First-principles data

## Zr5C4N(0 1 0) surface [Immm, orthorhombic], 9.3 Å thick
DFT-HSE06 results
calculated electronic band gap: 0.00 eV

## Mg3Sc4Cu [P4/mmm, tetragonal]
MACE-MPA-0 (machine-learned potential) results
Hill-averaged shear modulus GH: 23.94 GPa
polycrystalline Young's modulus (Hill): 62.25 GPa
elastic modulus C11: 93.65 GPa
elastic modulus C12: 24.48 GPa
elastic modulus C13: 47.93 GPa
elastic modulus C33: 51.59 GPa

## MnFe2PtNi12 [I4/mmm, tetragonal], neutral manganese-on-nickel antisite defect (next to 4 Fe and 8 Ni), 32-atom supercell, elemental reference states
DFT-r2SCAN results
formation energy: 0.00 eV

## MgPt7 [Fm-3m, cubic]
DFT-r2SCAN results
length of lattice vector a: 7.866 Å
measured: a = 7.824 Å (cubic)

## titanium monoboride(1 0 0) surface [Cmcm, orthorhombic], 4.9 Å thick
DFT-HSE06 results
density of electronic states g(E) within roughly 0.2 eV on either side of the Fermi level: 0.524 states/eV per atom

## K2SrSnCl6 [R3, rhombohedral], neutral lithium at an interstitial site, 30-atom simulation cell
DFT-PBEsol results
calculated largest energy gap near the Fermi level: 1.947 eV
calculated energy gap between occupied and unoccupied states: 0.766 eV

## FeCoNi, (001) film, about 11 Å thick (on the ordered crystal's own axes), with Mn for the outermost Fe
DFT-HSE06 results
workfunction: 3.78 eV

## SrFeRuO6 [P312, trigonal]
DFT-r2SCAN results
density: 4.767 g/cc
mean distance to the closest neighbouring atom: 1.940 Å
length of lattice vector a: 5.022 Å
c lattice constant: 5.431 Å
average nearest-neighbor distance around Ru (CN = 6): 1.944 Å
average nearest-neighbor distance around Fe (CN = 6): 1.859 Å